## Y6PdIn2 (space group P-62m)
r²SCAN results
ΔE_f: -0.53 eV atom⁻¹

## K2NiF4-type calcium orthosilicate, at 16 GPa
rMS-RPBEl results
calculated direct band gap: 5.651 eV

## SiN2 (space group Pa-3), +2.4% uniaxial strain along [001]
mBEEF results
m_e*: 0.62 m0

## sigma-Ta2Al (space group P42/mnm), (110) plane strained biaxially by +2.4%
GGA-PBEsol results
atomic volume: 17.2 Å3/atom

## HfZrVTe6 (space group R3)
rVV10+SOC results
calculated band gap E_g: 0.00 eV

## LaRuGeSi (space group P21/m)
GGA-PBEsol results
ΔE_f: -0.88 eV atom⁻¹

## Fe7Cu (space group Fm-3m)
rVV10 results
remark: doubtful: it includes the strain energy of another functional's geometry
ΔE_f: 0.15 eV atom⁻¹

## Sr2PdPt5Al4 (space group Cmmm)
HSE results
ΔE_f: -1.15 eV atom⁻¹